- Sb₄TeSe₅ (space group Cm, No. 8): DFT (LDA) (remark: doubtful: the gap is so narrow that the bands may be inverted) electron band mass 0.40 m0
- ZrRhAu (space group I4mm, No. 107): DFT-PBEsol elastic stiffness constant C44 66.52 GPa
- Mg₂AuAg (space group Fm3̄m, No. 225), point defect Cd_Mg, 1-in-16 replacement: MS0 D(E) averaged from about 0.4 eV below to about 0.4 eV above EF 0.264 states/eV per atom
- chalcopyrite zinc tin phosphide, tin-site vanadium, 1-in-8 replacement: DFT-r2SCAN total spin magnetic moment of the cell 1 μ_B, largest atomic spin magnetic moment 1.140 μ_B
- LaTiSb₂ (space group P4/nmm, No. 129), (100) facet, t_film = 12.7 Å: DFT-HSE06 (remark: doubtful: it includes the strain energy of another functional's geometry) γ_surf 1.08 J m⁻²
- LaNiCuAl2 (space group P4/nmm), (100) surface, 10.6 Å film: optB86b-vdW D(E) averaged from about 0.2 eV below to about 0.2 eV above EF 0.822 states/eV per atom
- K₆O₂Se (space group P3̄1m, No. 162), (112̄0) facet, t_film = 10.3 Å: DFT-HSE06 average distance from each atom to its closest neighbor 2.598 Å, slab thickness d between the centres of the outermost atoms 9.170 Å, minimum interatomic distance 2.426 Å
- CuCrO₂ (cuprous chromite) (space group C2/m, No. 12), point defect Hᵢ×, 32 atoms/cell: GW (G₀W₀@r²SCAN) (remark: doubtful) calculated widest DOS gap near the Fermi level EF 0.962 eV [observed: undoped CuCrO2 (R-3m): band gap = 3.2 eV]
- Al₂PAs, thin (110)-oriented layer, with a thickness of about 8 Å: SCAN+rVV10 electron affinity (EA) 4.35 eV
- Co₈Ni (space group I4/mmm, No. 139): DFT-r2SCAN D(E) averaged from about 0.4 eV below to about 0.4 eV above EF 0.824 states/eV per atom, spin polarisation near the Fermi level -67.22 %, largest atomic spin magnetic moment 1.953 μ_B
- Ca₃Cu₂Ga₉ (space group Immm, No. 71), point defect Si_Ga (6-fold site), dopant: Si, 11.1%: TM D(E) averaged from about 0.4 eV below to about 0.4 eV above EF 0.314 states/eV per atom
- Ba2LaSbO6 (space group C2/m), F substituting for O (4-fold site), 1 in 24: r²SCAN+D3(BJ) calculated widest DOS gap near the Fermi level EF 3.012 eV, calculated energy separation between the highest filled and lowest empty states 0.000 eV
- Hf₃Ti₂S₁₀ (space group C2/m, No. 12), nanosheet, 1L nanosheet: r²SCAN+D3(BJ) formation energy from the elements -1.68 eV per atom
- Al₅PSb₄ (space group R3m, No. 160), (112̄0) facet, t_film = 4.3 Å: N12 ionisation energy 5.03 eV
- Hf2BiSb5 (space group Cm): PET-OMat-S (machine-learned potential) volume per atom 25.8 Å3/atom
- Yb₂MnS₄ (space group Fd3̄m, No. 227): DFT-PBEsol largest atomic spin magnetic moment 3.565 μ_B
- Mn4Co2SiGe (space group P-4m2): DFT-PBEsol (remark: doubtful: the cells may be in different spin or electronic states, so their differences needn't come from the stated change) enthalpy of mixing ΔH_mix from the F4̄3m end members Mn₂CoGe and Mn₂CoSi 1.110 meV/atom
- Sn₄Ge₁₀SiC (space group P1, No. 1): DFT-r2SCAN mass density 5.421 g/cc, average distance from each atom to its closest neighbor 2.356 Å, cell parameter a 6.990 Å, cell parameter along the b axis 8.145 Å, cell length c 8.167 Å, average distance d_avg from Si to the 4 nearest atoms 2.468 Å
- Fe₅Co₄Si₃ (space group Imm2, No. 44): DFT-PBEsol (remark: doubtful) net spin moment 1.28 μB per atom
- SrCaSn₂Te₄ (space group P2/m, No. 10), point defect V_Sn× (site 1 of 2), 32-site supercell, all Δμ = 0 relative to the elemental phases: DFT-PBEsol ΔEf 1.71 eV
- Sr₂Ag (space group C2/m, No. 12): DFT-r2SCAN cell parameter a 14.36 Å, cell parameter along the b axis 4.360 Å, cell length c 9.591 Å
- CrZrCN (space group R3m, No. 160), (112̄0) facet, t_film = 6.3 Å: DFT-PBEsol (remark: not the ground state) work function Φ 3.35 eV
- TcF2Cl2 (space group Cmmm), neutral Tc-on-Cl antisite, 30-atom cell, from the pure elements: DFT-r2SCAN (remark: doubtful: it includes the strain energy of another functional's geometry) ΔEf 2.68 eV
- SrGeTeO₆ (space group P312, No. 149), (112̄0) facet, t_film = 7.6 Å: HSE12s calculated bandgap energy 3.77 eV